Calculated properties

formula & symmetry & theory & remark & result \\
\hline
Cd$_2$HgSe$_2$S & Cmc2$_1$ & derived from G0W0 from HSE06 & - & band gap increase from HSE06 to G0W0 0.35 eV \\
InAu$_3$Li & Cm & the RPA on formation and cohesion (on r²SCAN's orbitals) & from fcc In & RPA formation energy -0.34 eV/atom \\